* tetragonal La1 Ni1 P2 (space group I-4m2): r²SCAN mean Bader basin volume (La) 19.7 Å³, mean Bader basin volume (Ni) 12.8 Å³, mean Bader basin volume (P) 20.6 Å³
* monoclinic Ga1 In1 (space group P2_1/m): r²SCAN mean Bader basin volume (In) 24.2 Å³, mean Bader basin volume (Ga) 20.7 Å³
* monoclinic C20H15AuN2Sn (space group C2/c): r2SCAN+rVV10 mean Bader basin volume (N) 20.7 Å³, mean Bader basin volume (H) 6.7 Å³, mean Bader basin volume (Au) 29.8 Å³, mean Bader basin volume (Sn) 15.9 Å³, mean Bader basin volume (C) 12.0 Å³
* CsMn2SnBr8 (space group P-3): r2SCAN+U+rVV10 mean Bader basin volume (Cs) 39.7 Å³, mean Bader basin volume (Mn) 15.1 Å³, mean Bader basin volume (Sn) 18.7 Å³, mean Bader basin volume (Br) 37.7 Å³
* tetragonal Ca2 Co1 Cu3 Ge4 (space group P-4m2): r²SCAN mean Bader basin volume (Ca) 13.5 Å³, mean Bader basin volume (Co) 15.0 Å³, mean Bader basin volume (Cu) 15.7 Å³, mean Bader basin volume (Ge) 20.5 Å³
* orthorhombic Rh1 Sn2 Sr3 (space group Pnma): r²SCAN mean Bader basin volume (Sr) 23.0 Å³, mean Bader basin volume (Rh) 31.4 Å³, mean Bader basin volume (Sn) 48.5 Å³
* tetragonal triuranium silicide: r²SCAN mean Bader basin volume (U) 19.6 Å³, mean Bader basin volume (Si) 17.6 Å³
* monoclinic I2 Nb1 Te2 (space group C2/m): r2SCAN+rVV10 mean Bader basin volume (Nb) 15.1 Å³, mean Bader basin volume (Te) 35.1 Å³, mean Bader basin volume (I) 40.0 Å³
* monoclinic Hf2 K2 Mg1 Te6 (space group C2/m): r2SCAN+rVV10 mean Bader basin volume (K) 22.9 Å³, mean Bader basin volume (Mg) 6.7 Å³, mean Bader basin volume (Hf) 15.0 Å³, mean Bader basin volume (Te) 47.3 Å³
* monoclinic Pa1 Se5 Tl5 (space group C2/m): r2SCAN+rVV10 mean Bader basin volume (Tl) 33.7 Å³, mean Bader basin volume (Pa) 20.7 Å³, mean Bader basin volume (Se) 32.4 Å³
* La2Mg3Ni2In (space group Cm): r²SCAN mean Bader basin volume (La) 25.9 Å³, mean Bader basin volume (Mg) 10.9 Å³, mean Bader basin volume (Ni) 30.6 Å³, mean Bader basin volume (In) 31.5 Å³
* triclinic Nb1 Pd4 Pt2 (space group P1): r²SCAN mean Bader basin volume (Nb) 12.1 Å³, mean Bader basin volume (Pd) 15.3 Å³, mean Bader basin volume (Pt) 17.2 Å³
* monoclinic Br7 Cs4 In1 (space group C2): r2SCAN+rVV10 mean Bader basin volume (Cs) 40.1 Å³, mean Bader basin volume (In) 17.5 Å³, mean Bader basin volume (Br) 42.8 Å³
* monoclinic Ag2 Au1 Ca2 (space group C2/m): r²SCAN mean Bader basin volume (Ca) 15.1 Å³, mean Bader basin volume (Ag) 30.4 Å³, mean Bader basin volume (Au) 30.6 Å³
* tetragonal Ge3 In1 La2 Ni4 (space group P-4m2): r²SCAN mean Bader basin volume (La) 20.9 Å³, mean Bader basin volume (Ni) 15.2 Å³, mean Bader basin volume (In) 19.0 Å³, mean Bader basin volume (Ge) 18.9 Å³
* tetragonal Al1 In3 Mg4 (space group P4/mmm): r²SCAN mean Bader basin volume (Mg) 7.6 Å³, mean Bader basin volume (In) 37.3 Å³, mean Bader basin volume (Al) 33.4 Å³